r2SCAN run on Zn3Ca2SrBa6 (space group #35), ε_biax = +1.5% in the (001) plane (remark: doubtful) finished: E(ε) − E(0) = 2.084 meV/atom
r2SCAN run on K2RbH2F (space group #139), ε_biax = +0.75% in the (001) plane finished: E(ε) − E(0) = 0.366 meV/atom, mean in-plane normal stress in the tension-positive convention = 0.344 GPa
PBEsol+D3(BJ) run on CNH6F (space group #160), ε_biax = +0.5% in the (0001) plane finished: E(ε) − E(0) = 0.058 meV/atom, mean in-plane normal stress in the tension-positive convention = 0.237 GPa
r2SCAN run on hexagonal tungsten disilicide, +2% (10-10) biaxial strain, out-of-plane dimension fixed finished: E(ε) − E(0) = 19.07 meV/atom, mean in-plane normal stress in the tension-positive convention = 10.90 GPa
PET-MAD-S 1.6 (machine-learned potential) run on Ta2O5 (tantala) (space group #59), -2% [001] uniaxial strain finished: E(ε) − E(0) = 8.759 meV/atom, uniaxial stress σ (positive in tension) = -12.18 GPa
PET-OMat-S (machine-learned potential) run on ZnTe (space group F-43m), +1.5% uniaxial strain along [111], other dimensions held finished: E(ε) − E(0) = 1.564 meV/atom, uniaxial stress σ (positive in tension) = 1.100 GPa
TM run on InKC2O6 (space group #148), ε_biax = +1.6% in the (0001) plane finished: E(ε) − E(0) = 1.904 meV/atom, mean in-plane normal stress in the tension-positive convention = 1.568 GPa
PBEsol run on GaB4As3PSb (space group #1), -0.8% [100] uniaxial strain finished: E(ε) − E(0) = 0.575 meV/atom, uniaxial stress σ (positive in tension) = -1.486 GPa